DFT results

Ti(cyclo[CCHCHCHCH])(N(CH3)2)3 adsorbed on Si/Ti-terminated C54-TiSi2(131) (axes a < b < c) by rev-vdW-DF2 (remark: an adsorbate's ring lies on the surface, and has nearly left its metal; some starts fell apart, so it may be short-lived) -> Ti–C bond distance in the adsorbate 2.12 Å, length of the longest C-C bond within the adsorbed species 1.45 Å